Calculations on Zn5In2S8 (I-4m2) (+0.8% uniaxial strain along [110]) with DFT-HSE06 yield a cell parameter a of 7.748 Å, a unit-cell parameter c of 10.97 Å, a density of 4.099 g/cc, an average nearest-neighbor distance of 2.346 Å, a minimum distance from S to its nearest neighbors of 2.313 Å and a maximum distance from S to its first-shell neighbors of 2.511 Å.